r2SCAN predicts that monoclinic Pd<sub>2</sub>RhO<sub>4</sub> in C2/m has a Curie Weiss temperature of 192 K.